{"formula": "trigonal In₃GaSe₂S₂", "sg": "P3m1, trigonal", "case": "point defect Sn_{In} (site 4 of 6), substitution level 1/18", "xc": "MACE-MPA-0+D3(BJ) (machine-learned potential)", "energy of substitution [eV]": 0.4}